B₃N₂P [No. 44], -0.8% uniaxial strain along [100]
functional: PBE
mean electron mass: 0.32 m_e

HgCTe₂ [No. 160]
functional: PET-OMAD-S (machine-learned potential)
remark: doubtful: it includes the strain energy of another functional's geometry
energy of formation: 0.86 eV/atom

CuNiO4, sheet, +2% biaxial strain in its plane
functional: PET-OMat-S (machine-learned potential)
energy relative to the unstrained cell: 6.897 meV/atom
mean in-plane stress, positive in tension: 2.212 N/m

CdHfO₃ [No. 161]
functional: PBE
volume: 13.0 Å³/atom